DFT results

| formula | space group | system | functional | remark | M_tot per cell [μ_B] | largest atomic spin magnetic moment [μ_B] |
|---|---|---|---|---|---|---|
| magnesium metasilicate post-perovskite | - | chromium on the silicon site, doped with 8.33% chromium | r2SCAN+rVV10 | - | 2 | 1.818 |
| CaGe2O5 | P-1 | W substituting for Ca, 1 in 4 | DFT (PBEsol) | doubtful: the moment doesn't fit the electron count, so bands are partly filled on this k-mesh | 2.944 | 1.450 |
| magnesium dioxide | Pa-3, No. 205 | silver on the magnesium site, 1/16 substitution | AM05 | - | 0.999 | 0.364 |
| copper zinc tin sulphide | I-42m, No. 121 | palladium on the zinc site, 1/4 substitution | DFT (PBEsol) | doubtful: the moment doesn't fit the electron count, so bands are partly filled on this k-mesh | 0.593 | 0.145 |